Computed values

Calculations on BeCd3S4 in I-42m with r²SCAN yield a bulk modulus B_0 of 68 GPa. Calculations on orthorhombic InLiS2 with r²SCAN yield a density ρ of 3.37 g/cm3, a formation energy with respect to competing phases of -63 meV/atom and a cohesive energy of 3.61 eV per atom. Experiment gives InLiS2 (Pna21) a density of 3.54 g/cm³ (orthorhombic). With r²SCAN, we obtain for B1 SrTe a net magnetic moment μ of 0.0 μB/atom. Calculations on the (041) facet of MoHoB4 in Pbam with r²SCAN yield a γ_surf of 2.5 J/m². Calculations on Au4Pd4Mg in I4/mmm with r²SCAN yield a cell volume per atom of 16 Å3/atom. With r²SCAN, we obtain for In2Au2Sr in Pnma a density ρ of 9.51 g/cm3, a formation energy with respect to competing phases of -15 meV/atom, a cohesive energy of 3.32 eV per atom and a DOS at E_F of 0.43 per eV per atom. With r²SCAN+U, we obtain for CuNbO3F in P-1 a bulk modulus B_0 of 94 GPa. With r²SCAN, we obtain for the (001) surface of Fe2Al3 in I4/mmm a γ_surf of 1.2 J/m².